1. perovskite TiMnO₃: PBEsol+U (remark: not the ground state) net moment 1.00 μB per atom
2. MgCaS₂, (001) film, approximately 8 Å thick, indexed in the ordered unit cell, with Mn on the outermost Mg sites: r²SCAN net moment 0.83 μB per atom
3. Ni₈CoMn₂Fe (P3̄1m, #162): HSE net moment 1.65 μB per atom
4. Ni2Cu (I41/amd), (001) surface, 20.9 Å film: r²SCAN net moment 0.38 μB per atom
5. Sn₂V (P6₄22, #181): HSEsol net moment 0.33 μB per atom
6. CrPd2O6 (C2/m), sheet, 3 layers: rVV10 net moment 0.22 μB per atom
7. ZnPd₂Fe (P4/mmm, #123), (110) facet, 5.9 Å thick: r²SCAN net moment 0.91 μB per atom
8. Sr2IrNiO6 (I4/m), (100) surface, 8.2 Å film: LDA net moment 0.29 μB per atom
9. InCoTiHf (P4mm, #99), (110) facet, 8.4 Å thick: GGA-PBEsol net moment 0.00 μB per atom
10. CuCo₃Nb₂ (Ama2, #40): GGA-PBEsol net moment 0.09 μB per atom
11. Mn2CoZn (P4mm), (110) surface, 8.0 Å film: r²SCAN net moment 1.90 μB per atom
12. CrPS₄ (C2/m, #12), sheet, 2 ML: HSE net moment 0.50 μB per atom
13. GdTe3 (Cmcm), sheet, 2 layers: rVV10+SOC net moment 1.73 μB per atom
14. Ni₇Co₄Fe (P1̄, #2): HSE net moment 1.37 μB per atom
15. Ni₂PdPtFe₂ (P4/mmm, #123), (101) facet, 5.1 Å thick: GGA-PBEsol net moment 1.35 μB per atom
16. Ga₄Mn₂Sc (I4/mmm, #139), (101) facet, 4.0 Å thick: GGA-PBEsol net moment 0.96 μB per atom